Calculations on an O atom (bonded to 3 Ga; 3.74 Å from the defect) at interstitial H (charge -1; as H on metal; nearest metals Ga at 1.5 Å, Zn at 2.0 Å, Ga at 3.0 Å, Ga at 3.3 Å and Ga at 3.3 Å) in amorphous Ga-Zn oxide (Ga:Zn = 5:1) with r²SCAN (remark: not checked against measurements; a learned potential made the glass; usually not the lowest form at this charge; includes a lasting rearrangement of the glass; without the cell's charged background, about 0.2 eV higher per unit of positive charge; with the core hole its sign may differ) yield an initial-state O 1s binding-energy shift (relative to its element's mean in the defect-free film) of -0.12 eV and an initial-state O 1s binding-energy shift (relative to the same atom without the defect) of -0.04 eV.

With r²SCAN, we obtain for an O atom (bonded to 3 In; to 3 In and 1 Zn without the defect; 1.52 Å from the defect) at interstitial H (charge +1; as a hydroxyl; nearest metals In at 2.6 Å, In at 2.7 Å, In at 2.7 Å, Zn at 2.8 Å and In at 2.9 Å) in amorphous In-Zn mixed oxide with a molar In-to-Zn ratio of 2:1 (remark: not checked against measurements; a learned potential made the glass; includes a lasting rearrangement of the glass; without the cell's charged background, about 0.2 eV higher per unit of positive charge; with the core hole its sign may differ) an initial-state O 1s binding-energy shift (relative to its element's mean in the defect-free film) of -0.04 eV and an initial-state O 1s binding-energy shift (relative to the same atom without the defect) of -0.11 eV.